Computed values

BaSn3Te4 (Pm-3m) was studied in MS-PBEl (remark: doubtful: it includes the strain energy of another functional's geometry), where its energy of mixing from SnTe and BaTe in the Fm-3m structure equals 93.64 meV/atom.